| formula | space group | case | theory | D_calc [g/cc] | crystal binding energy relative to isolated atoms [eV atom⁻¹] |
|---|---|---|---|---|---|
| indium chromium oxide In2Cr3O12 | C2 | non-spin-polarized | PBE | 2.66 | 4.81 |